Simulation summary

| crystal | space group | method | average distance from the Zr site to its 14 nearest neighbors [Å] |
|---|---|---|---|
| Zr2Mo | C2/m | r2SCAN meta-GGA | 3.197 |